Simulation summary

formula; system; functional; remark; result
C2H4/Pt(111), clean surface; molecularly adsorbed at 0.94 per nm²; r2SCAN+rVV10; this method missed its lab check; adsorption energy E_ads (negative = exothermic) -1.72 eV
gas-phase reaction [Ag(NMe2)]2 → 2 Ag(NMe2); -; a collision-limit estimate on ωB97M(2)//PBE0-D3(BJ); not checked against measurements; "log10 of an upper bound on the high-pressure rate constant in s⁻¹ at 200 °C -3.6; log10 of an upper bound on the high-pressure rate constant in s⁻¹ at 300 °C 0.4; log10 of an upper bound on the high-pressure rate constant in s⁻¹ at 400 °C 3.2"
amorphous InGaZnO_x (In/Ga/Zn molar ratio 1/3/6); "O atom (bonded to 2 Ga and 1 Zn; 2.92 Å from the defect) at interstitial H (charge +1; as a hydroxyl; nearest metals Ga at 2.4 Å, Zn at 2.4 Å, Ga at 2.6 Å, In at 2.9 Å and Ga at 3.1 Å)"; r²SCAN; "such values missed their lab check; a learned potential made the glass"; "C_Q(¹⁷O) 4.66 MHz; η (EFG) 0.87"
the reaction Ru(cymene)(tmm)* → Ru(cyclo[C(CH(CH3)2)CHCHC(CH2)CHCH])(tmm)* + H* on Ru(0001) precovered with 10.1 H per nm²; 1.59 nm² cell, cymene: p-cymene, tmm: trimethylenemethane; harmonic transition-state theory on r2SCAN+rVV10//rev-vdW-DF2; "the same calculation in rev-vdW-DF2 missed its lab check on clean surfaces' barriers; the search may have missed a lower arrangement of the layer; may be too fast, as any rise to the separated fragments isn't counted"; "log10(k1/s⁻¹), forward step, T = 200 °C 12.0; log10(k1/s⁻¹), forward step, T = 300 °C 12.2; log10(k1/s⁻¹), forward step, T = 400 °C 12.3"
hydroxylated α-cristobalite SiO2(101) (4.9 OH/nm², single silanols); etch step (*O)3SiH + HF(g) + H2O(g) → (*O)2SiHF + *OH + H2O(g) (HF breaking the Si-O back bond, with H2O as the proton's relay), periodic slab with a lateral area of 1.63 nm²; RPBE//r2SCAN+rVV10; not checked against measurements; "combined adsorption energy E_ads of both molecules in the pre-reaction complex (negative if favourable) -0.79 eV; energy of reaction for infinitely separated reactants and products 0.53 eV; net energy change from separated reactants to separated products at the best site located -0.14 eV; reaction energy from separated reactants to adsorbed products 0.30 eV"
B out-diffusion at Si-terminated TaSi2(10-12); areal density 1.0 B atoms/nm², from the strongest binding site no more than 2.15 Å below the surface to the strongest one on it; RPBE on rescaled rev-vdW-DF2 geometries; not checked against measurements; energy barrier for the entire pathway, neglecting zero-point vibrational energy 0.95 eV
Al substituting for Ir at the coincidence interface of IrAl(110) with Ta-terminated WC-type TaN(0001); 1 antisite/1.14 nm², 9:16 surface-cell match, twist angle 5.9°, strain in TaN of -0.4% and -4.2%; r²SCAN; "this method missed its lab check; an idealized interface, with no sites tried inside the TaN; the host has moments that may be an artifact; the conductor would break within itself first"; "Rice–Wang cohesion change ΔW_sep per antisite atom on the TaN fracture surface (negative means embrittling, positive means strengthening) -0.22 eV; change in the work of separation per unit area for an antisite atom on the TaN fracture surface -0.03 J m⁻²"
amorphous In-Zn oxide (In:Zn = 1:2); "Zn atom (bonded to 4 O; 3.13 Å from the defect) at interstitial H (charge -1; as H on metal; nearest metals Zn at 1.7 Å, Zn at 1.8 Å, In at 2.1 Å, Zn at 3.1 Å and Zn at 3.7 Å)"; LAK on r2SCAN geometries; "such values missed their lab check; a learned potential made the glass; usually not the lowest form at this charge"; C_Q (e²qQ/h) of ⁶⁷Zn 30.2 MHz